Compound, System, Functional, Remark, ¹⁷O QCC (C_Q) [MHz], η_Q
"a-InGaZnO4 (low density, 5.53 g/cc)", "O atom (bonded to 2 In, 1 Ga and 1 Zn; 2.98 Å from the defect) at an O vacancy holding two H (charge 0; as two H on metals; the missing O was bonded to 1 In and 2 Ga; nearest metals Ga at 1.6 Å, In at 2.2 Å, Ga at 2.5 Å, Zn at 2.9 Å and Ga at 3.6 Å)", DFT-r2SCAN, such values missed their lab check; a learned potential made the glass, 3.13, 0.68